| crystal | space group | method | position of the reflectivity dip [nm] | reflectance at the dip [%] |
|---|---|---|---|---|
| Sc2HfS4 | Cmmm | r2SCAN | 560 | 7 |
| Er4NiGa12 | Im-3m | r2SCAN | 700 | 63 |
| CaSnSe2F | P4/nmm | r²SCAN+rVV10 | 570 | 15 |
| Y4COS2 | No. 10 | r2SCAN | 580 | 15 |
| Ba-Pt-Zn compound BaPtZn | No. 194 | r2SCAN | 470 | 38 |
| rock salt CeTe | - | r²SCAN+rVV10 | 500 | 9 |
| Y-Cu-Au compound Y3Cu2Au | No. 164 | r2SCAN | 430 | 28 |
| Ir-In compound Ir3In7 | No. 229 | r2SCAN | 670 | 37 |
| tin molybdenum sulfide SnMo6S8 | No. 148 | r2SCAN | 690 | 41 |
| zirconium aluminum carbide Zr3Al3C5 | No. 194 | r2SCAN | 570 | 25 |
| scandium vanadium indium nitride Sc2VInN | No. 123 | r2SCAN | 450 | 43 |
| Sc-Pd-Ag-Au compound ScPdAgAu | No. 119 | r2SCAN | 550 | 47 |
| yttrium rhodium telluride Y2RhTe | No. 160 | r²SCAN+rVV10 | 570 | 36 |
| Hg-Tl compound Hg3Tl | No. 221 | r2SCAN | 610 | 38 |
| ZrTi2PdN | P4/mmm | r2SCAN | 590 | 46 |
| Ba-Ca-Mg-Au compound BaCaMgAu2 | No. 119 | r2SCAN | 660 | 63 |